When the neutral point defect H_i in MnK2Se2 (Ibam, No. 72) (30-atom simulation cell) is calculated with HSE06 (remark: not the ground state), the theoretical largest spacing between adjacent energy levels near the Fermi level is 2.064 eV, the theoretical E_gap (HOMO-LUMO) is 2.064 eV, the total spin magnetic moment of the cell is 29 μB and the largest local magnetic moment (spin contribution) is 4.461 μB.

When the neutral point defect Br_i in MnSrCs2Br6 (P-3m1, No. 164) (30-atom simulation cell) is calculated with HSE06, the theoretical largest spacing between adjacent energy levels near the Fermi level is 2.476 eV, the theoretical E_gap (HOMO-LUMO) is 0.787 eV, the total spin magnetic moment of the cell is 14 μB and the largest local magnetic moment (spin contribution) is 4.619 μB.

When the neutral point defect Te_Sb (site 3 of 3) in a sheet of ScSbSe2Te (30-atom simulation cell) is calculated with r2SCAN, the theoretical largest spacing between adjacent energy levels near the Fermi level is 0.236 eV and the theoretical E_gap (HOMO-LUMO) is 0.000 eV.

We ran HSE06 on the neutral point defect V_Cs in BiCsSTe (R3m, No. 160) (28-atom simulation cell) and found that its theoretical largest spacing between adjacent energy levels near the Fermi level is 1.852 eV and its theoretical E_gap (HOMO-LUMO) is 0.000 eV.